Computed values

compound; case; functional; remark; core-level C 1s binding-energy shift (relative to C bonded to 3 H and C in gaseous ZnEt2) [eV]
Ge(100)-(2×1) with the dangling bond of every dimer atom saturated by one H; "C atom (in C2H5Zn; bonded to 3 H and C) of the adsorbed product of the step Ge-H* + ZnEt2 → Ge-ZnEt* + C2H6, coverage 0.78 per nm²"; PBEsol ΔSCF on r2SCAN+rVV10 geometries; "not checked against measurements; the product may have lower forms"; -1.16